Computed values

formula	system	functional	remark	binding energy Eb of the ruthenium 3d5/2 level with respect to the Fermi energy after calibration to one experimental line [eV]	ruthenium 3d5/2 core-electron binding energy shift (ΔCEBE) from the same level in the substrate [eV]
Ru(0001)-(2×2) with 0.25 ML of O in hcp sites	surface Ru atom (bonded to 9 Ru, and to O and C of the adsorbate; 1.2 Å below the adsorbate-free surface's top heavy atom; one of 3 alike) beside intact adsorbed W(CO)6, coverage 0.99 × 10¹⁴ cm⁻²	RPBE ΔSCF on r²SCAN+rVV10 geometries	its lab check passed, but had no case like this; at best metastable, as a reacted form is lower	279.87	-0.12